ZnCd2S2Se (Imm2, no. 44), uniaxial strain ε = +3% along [100]
functional: DFT-PBEsol
electron band mass: 0.10 m₀